Benchmark for Zr5NiSb3 (P63/mcm)

Lattice constant a. Calculations give 8.62 Å with DFT (PBE) and 8.615 Å with r2SCAN meta-GGA. In the lab it is 8.53 Å (Hf5Sn3Cu type).

Lattice constant c. Calculations give 5.815 Å with DFT (PBE) and 5.784 Å with r2SCAN meta-GGA. In the lab it is 5.773 Å (Hf5Sn3Cu type).